First-principles data

Crystal; Space group; Case; Theory; Remark; Specific surface energy [J/m²]
ZrNi2Cu; I4/mmm; (100) surface, 3.8 Å film; r2SCAN+rVV10; -; 2.34
AgTeI; C2/m; (100) surface, 10.9 Å film; TM; doubtful: it includes the strain energy of another functional's geometry; 0.19
In3GaP4; I-42m; (100) surface, 8.7 Å film; r2SCAN+D3(BJ)-ATM; -; 1.19
Nb6PtGa; I4/mmm; (100) facet, d_slab = 4.8 Å; PET-MAD-S 1.6 (machine-learned potential); -; 2.15
TaRuRhGe; I-4m2; (100) facet, d_slab = 4.0 Å; BEEF-vdW; doubtful: it includes the strain energy of another functional's geometry; 2.16
GaAlS2Se; Cm; (010) facet, d_slab = 5.6 Å; WC; doubtful: it includes the strain energy of another functional's geometry; 0.59
NbTi2C3; P-3m1; (10-10) facet, d_slab = 8.0 Å; HSE12; doubtful: it includes the strain energy of another functional's geometry; 4.00
VCrRuGa; F-43m; (110) facet, d_slab = 8.4 Å; r²SCAN; doubtful: it includes the strain energy of another functional's geometry; 2.12
YInSn; P3m1; (11-20) facet, d_slab = 6.9 Å; MACE-MPA-0 (machine-learned potential); -; 0.59
Ga3Al2N3P2; R3m; (11-20) facet, d_slab = 5.1 Å; r²SCAN; -; 0.94
Nb3As2P; Imm2; (010) facet, d_slab = 5.1 Å; MACE-MPA-0 (machine-learned potential); -; 2.29
ZrNbO4; C2/m; (001) facet, d_slab = 12.8 Å; MACE-MPA-0 (machine-learned potential); -; 0.55